Calculated properties

| crystal | space group | system | method | result |
|---|---|---|---|---|
| Cd2Pb2S3Se | P4/mmm | - | MACE-MPA-0 (machine-learned potential) | compression modulus 52 GPa |
| SnHgPb2TeSe3 | Pm | pressurized to 6 GPa | DFT (PBEsol) | electronic density of states near the Fermi level (within about 0.2 eV) 0.198 states/eV per atom |